1. Nb10Ge7 [P-31m], neutral vacancy on the Nb sublattice (V_Nb) (site 1 of 3), in the niobium-rich limit, using a cell of 34 atoms: PET-MAD-S 1.6 (machine-learned potential) defect formation energy 1.80 eV
2. Cd3Zn3SSe5 [P3m1], neutral vacancy on the Cd sublattice (V_Cd) (site 3 of 3), 36-atom supercell, referenced to the pure elements: DFT-LDA (remark: doubtful: it includes the strain energy of another functional's geometry) defect formation energy 3.42 eV
3. MgV2Cl6 [C2/m], neutral vacancy on the vanadium sublattice (v_V), 27-atom supercell, referenced to the pure elements: MACE-MPA-0+D3(BJ) (machine-learned potential) (remark: not the ground state) defect formation energy 0.05 eV
4. MgFe6Ge6 [P6/mmm], neutral Ge vacancy (site 2 of 3), 39-atom cell, from the pure elements: r2SCAN meta-GGA defect formation energy 1.47 eV
5. LaIr2Ge2 [P4/nmm], neutral Ge vacancy (4-fold site), 30-atom cell, from the pure elements: GGA-PBEsol defect formation energy 2.30 eV
6. WPO4F [C2/c], neutral vacancy on the O sublattice (V_O) (site 1 of 2), 28-atom supercell, referenced to the pure elements: r2SCAN meta-GGA defect formation energy 3.39 eV
7. Cs2ScAgF6 [Fm-3m], neutral antisite Ag on the Sc sublattice (Ag_Sc), 40-atom supercell, referenced to the pure elements: DFT-LDA (remark: doubtful: it includes the strain energy of another functional's geometry) defect formation energy 11.04 eV
8. NaC2O2 [P2_1/c], neutral vacancy on the C sublattice (V_C) (site 1 of 2), 40-atom supercell, referenced to the pure elements: HSE06 hybrid DFT (remark: doubtful: it includes the strain energy of another functional's geometry) defect formation energy 0.88 eV
9. CdZn7S7Se [Pm], neutral Cd interstitial (Cd_i), 32-atom supercell, referenced to the pure elements: GGA-PBEsol defect formation energy 3.27 eV
10. Cu5Sn [F-43m], neutral vacancy on the Cu sublattice (V_Cu) (6-fold site), in the copper-rich limit, using a cell of 24 atoms: GGA-PBEsol defect formation energy 0.80 eV
11. MgLa2Al [P4/mmm], neutral antisite La on the Al sublattice (La_Al), 32-atom supercell, referenced to the pure elements: DFT-LDA (remark: doubtful: it includes the strain energy of another functional's geometry) defect formation energy 0.71 eV
12. Pd4In3Al [R3], neutral vacancy on the Al sublattice (V_Al), 32-atom supercell, referenced to the pure elements: r2SCAN meta-GGA (remark: doubtful) defect formation energy 2.51 eV
13. Rb2CoI4 [P2_1/m], neutral vacancy on the I sublattice (V_I) (site 1 of 3), 28-atom supercell, referenced to the pure elements: rSCAN (remark: doubtful: it includes the strain energy of another functional's geometry) defect formation energy 2.28 eV
14. Ti2AlO [P6_3/mmc], neutral antisite Ti on the Al sublattice (Ti_Al), 32-atom supercell, referenced to the pure elements: r2SCAN meta-GGA defect formation energy 0.18 eV
15. HAlSO5 [C2/c], neutral Al vacancy, 32-atom cell, from the pure elements: r2SCAN meta-GGA defect formation energy 13.96 eV
16. Hf2Ti2N3 [P-1], neutral antisite Hf on the Ti sublattice (Hf_Ti), 35-atom supercell, referenced to the pure elements: GGA-PBEsol defect formation energy 0.61 eV
17. Pd3Se [P1], neutral vacancy on the Pd sublattice (V_Pd) (9-fold site), in the selenium-rich limit, using a cell of 32 atoms: mBEEF (remark: doubtful: it includes the strain energy of another functional's geometry) defect formation energy 0.50 eV
18. Mg3Zn4O7 [Imm2], neutral vacancy on the Zn sublattice (V_Zn) (site 1 of 2), 28-atom supercell, referenced to the pure elements: GGA-PBEsol defect formation energy 6.00 eV
19. AgAlSnTe4 [I-4], neutral Te vacancy, 35-atom cell, from the pure elements: PBEsol+D3(BJ) (remark: doubtful: it includes the strain energy of another functional's geometry) defect formation energy 1.84 eV
20. BaPbTi2O6 [Amm2], neutral vacancy on the O sublattice (V_O) (site 4 of 4), 30-atom supercell, referenced to the pure elements: HSE06 hybrid DFT (remark: doubtful: it includes the strain energy of another functional's geometry) defect formation energy 5.23 eV
21. SrCo2GeP [I4mm], neutral P-on-Co antisite, 25-atom cell, from the pure elements: PET-OMat-S (machine-learned potential) defect formation energy 1.90 eV
22. Sc2Se [P-3m1], neutral vacancy on the Sc sublattice (V_Sc), in the selenium-rich limit, using a cell of 27 atoms: PET-OMat-S (machine-learned potential) defect formation energy 0.18 eV
23. Ag2AuSn [P4/mmm], neutral vacancy on the Au sublattice (V_Au), 32-atom supercell, referenced to the pure elements: GGA-PBEsol defect formation energy 0.63 eV
24. CaMg3O4 [Pmmm], neutral O interstitial (O_i), 32-atom supercell, referenced to the pure elements: DFT-LDA (remark: doubtful: it includes the strain energy of another functional's geometry) defect formation energy 0.07 eV
25. Zr4RuPd [P4/mmm], neutral vacancy on the Zr sublattice (V_Zr) (13-fold site), 24-atom supercell, referenced to the pure elements: HSE06 hybrid DFT (remark: doubtful: it includes the strain energy of another functional's geometry) defect formation energy 4.31 eV
26. NaAsS2 [Cc], neutral vacancy on the Na sublattice (V_Na), 32-atom supercell, referenced to the pure elements: HSE06 hybrid DFT (remark: doubtful: it includes the strain energy of another functional's geometry) defect formation energy 3.87 eV
27. TaNi9Si2 [P4/mmm], neutral vacancy on the Ta sublattice (V_Ta), 48-atom supercell, referenced to the pure elements: r2SCAN meta-GGA defect formation energy 2.51 eV
28. Nb5Ge [Cmmm], neutral Nb vacancy (site 2 of 3), 24-atom cell, Ge-rich: r2SCAN meta-GGA defect formation energy 2.80 eV
29. TaMo4 [I4/mmm], neutral antisite Mo on the Ta sublattice (Mo_Ta), in the tantalum-rich limit, using a cell of 25 atoms: GGA-PBEsol defect formation energy 0.72 eV
30. MgZr6Sn [P-6m2], neutral vacancy on the Zr sublattice (V_Zr) (site 2 of 2), 24-atom supercell, referenced to the pure elements: GGA-PBEsol defect formation energy 2.19 eV
31. PbCdSn2Te4 [P2/m], neutral vacancy on the Cd sublattice (V_Cd), 32-atom supercell, referenced to the pure elements: r2SCAN meta-GGA (remark: doubtful) defect formation energy 1.03 eV
32. TiPt2S2Se4 [P-3m1], neutral Se vacancy (site 2 of 2), 36-atom cell, from the pure elements: HSE06+D3(BJ) (remark: doubtful: it includes the strain energy of another functional's geometry) defect formation energy 2.50 eV